Computed values

compound, space group, system, functional, remark, result
PPdSr, I41md, "(100) surface, 8.4 Å thick film", MS1, -, work function 3.1 eV
BaSe2Zn, Pnma, "(001) surface, 7.6 Å thick film", r2SCAN, -, electron affinity 2.8 eV
Al6CuNi2Rh3, C2/m, "(001) surface, 12.4 Å thick film", HSE06, -, density of states within about 0.2 eV of the Fermi level 0.331 states/eV per atom
Co7Fe, Fm-3m, "Al_{Fe}, 1 out of 4", PBEsol, -, substitution energy -0.9 eV
CGa2Ta4, Pbam, "(100) surface, 3.6 Å thick film", GAM, -, density of states within about 0.2 eV of the Fermi level 1.242 states/eV per atom
ZrIr7, Fm-3m, "neutral Ir vacancy (next to 10 Ir and 2 Zr), 32-atom cell", HSE06, -, density of states within about 0.4 eV of the Fermi level 0.548 states/eV per atom
FeTi2, I4/mmm, "(110) surface, 8.3 Å thick film", r2SCAN, -, surface energy 2.1 J/m²
Zr2PS2, R-3m, "sheet, 1 layer", BEEF-vdW, -, cleavage energy 0.2 J/m²
Bi2In, P6/mmm, -, r2SCAN, -, density 9.421 g/cm³; mean distance to the nearest neighbour 3.297 Å; mean distance from Bi to its 11 nearest neighbours 3.520 Å
AgSSb, Pnma, "(100) surface, 12.3 Å thick film", LDA, -, electron affinity 4.6 eV
Hf5MoRu4, P4/mmm, -, PET-OMat-S (machine-learned potential), -, lowest optical phonon at the zone centre (negative if imaginary) 44.11 cm⁻¹
HfSe8Ti2V, -, two-dimensional crystal, N12, -, work function 5.2 eV
Au5Fe, C2/m, -, EAM (force field), -, volume 16 Å³ per atom
MnGaGe, P4/nmm, "Al substituting for Ge, 1 in 8", r2SCAN+rVV10, doubtful: it includes the strain energy of another functional's geometry, substitution energy -0.2 eV
Al2Ru3Ta, P4/mmm, "Zr_{Ta}, 1 out of 4", PBEsol, -, density of states within about 0.4 eV of the Fermi level 0.474 states/eV per atom
CuInRhZr, F-43m, "(110) surface, 4.5 Å thick film", HSE06, -, calculated band gap 0.0 eV
MgPt2Si2, C2/m, "(100) surface, 9.9 Å thick film", r2SCAN+SOC, -, work function 4.2 eV
TlSe-type InKS2, -, "(101) surface, 12.6 Å thick film", PBEsol+D3, -, ionization potential 4.6 eV
MoS3Te9W5, P3, two solute atoms near each other, B3LYP, doubtful: it includes the strain energy of another functional's geometry, interaction energy of the pair (negative for attraction) 0.009 eV
AgAl, Pmmn, "(001) surface, 14.2 Å film", PBEsol, doubtful, density of states within about 0.2 eV of the Fermi level 0.383 states/eV per atom
CuGaOS, P21/c, -, SevenNet-0 (machine-learned potential), doubtful: it relaxed to a cell whose proportions differ from the given one's by over 8%, bulk modulus 27 GPa
AgBaGe2Mg, I-4m2, -, AM05, -, density of states within about 0.4 eV of the Fermi level 0.291 states/eV per atom
Si2Ti2W, P4/mbm, -, AM05, -, density of states within about 0.4 eV of the Fermi level 0.469 states/eV per atom
SrCa5O6, C2/m, -, rigid-ion Morse (force field), -, volume 14 Å³ per atom
CaRh9Y2, C2/m, "neutral V_{Rh} (site 1 of 3), supercell size: 36 atoms", r2SCAN+D3(BJ)-ATM, -, density of states within about 0.4 eV of the Fermi level 0.935 states/eV per atom
Cu2CdGeS3Te, Cm, -, PET-OMAD-S+D3(BJ) (machine-learned potential), -, lowest optical phonon at the zone centre (negative if imaginary) 43.71 cm⁻¹
InGa2P3, P-4m2, "B substituting for Ga (site 2 of 2), 1 in 16", LDA, -, calculated widest gap near the Fermi level 0.927 eV; calculated gap between filled and empty levels 0.927 eV
palladium tetrafluoride, Fdd2, "(100) surface, 13.8 Å thick film", HISS, "doubtful: the k-points may have missed a band edge, or a crossing of bands", ionization potential 11.1 eV
BCaFe, P4/nmm, "neutral Ca_{i}, 24-atom supercell, elemental reference states", SCAN+rVV10, doubtful: it includes the strain energy of another functional's geometry, formation energy 2.9 eV
In2MoO8Sn, Cmmm, "(010) surface, 10.4 Å thick film", HSE12, -, ionization potential 8.3 eV
magnesium tetraboride, Pnma, "Cl_{B} (5-fold site), 1 out of 32", M06-2X, -, calculated widest gap near the Fermi level 2.775 eV; calculated gap between filled and empty levels 2.775 eV
beta′-molybdenum trioxide, -, "Ru_{Mo} (site 2 of 2), 1 out of 8", PBEsol, doubtful, substitution energy 5.5 eV